Computed values

Within r2SCAN, averaged at 300 K, Cu2SiSeS2 in Imm2 is found to have an avg. mh* of 0.85 m0.
TlAsO4 in I-4 was studied in a calculation of effective masses (r2SCAN on HSE06's structure, without spin-orbit coupling), where its avg. mh* equals 8.04 m0, its electron effective mass for density of states calculations equals 0.60 m0, its electron effective mass in the lightest direction equals 0.60 m0, its electron effective mass in the heaviest direction equals 0.62 m0, its splitting between the lowest and next conduction bands at the conduction band minimum equals 5.00 eV and its valence-band DOS effective mass equals 19.37 m0.
Within a calculation of effective masses (r2SCAN on HSE06+D3's structure, without spin-orbit coupling), CuSe2Br in P21/c is found to have an avg. mh* of 1.57 m0, an electron effective mass for density of states calculations of 3.56 m0, an electron effective mass in the lightest direction of 1.35 m0, an electron effective mass in the heaviest direction of 5.17 m0, a splitting between the lowest and next conduction bands at the conduction band minimum of 0.77 eV and a valence-band DOS effective mass of 2.71 m0.
Within r2SCAN, averaged at 300 K, Hg2GeSe4 in I-4 is found to have an avg. mh* of 0.73 m0.
ordered BSe0.5S0.5 in R3m was studied in r2SCAN+rVV10, averaged at 300 K, where its avg. mh* equals 0.58 m0.
Mn3SeS2 in P63/mmc was studied in r2SCAN+rVV10, averaged at 300 K, where its avg. mh* equals 0.54 m0.
TiGeTe6 in C2/m was studied in r2SCAN+rVV10, averaged at 300 K, where its avg. mh* equals 0.32 m0.
Ga3AsSe2 in P3m1 was studied in r2SCAN+D4, averaged at 300 K, where its avg. mh* equals 0.30 m0.